1. AlB2-type NbB2 in P6/mmm: RPBE lattice parameter a 3.1237 Å, lattice constant c 3.342 Å; vs observed: a = 3.11, c = 3.268 Å (AlB2 type)